First-principles data

| formula | symmetry | system | method | result |
|---|---|---|---|---|
| MgCr5Se8 | I-4m2, #119 | vanadium-on-chromium substitution (4-fold site), on 1 of 10 sublattice sites | DFT-LDA | total magnetization of the cell 31 Bohr magnetons; largest local spin magnetic moment μ_spin 3.882 Bohr magnetons |
| Ti3V2C5 | - | thin (010)-oriented layer, film thickness ~8 Å | MVS | WF 4.18 eV |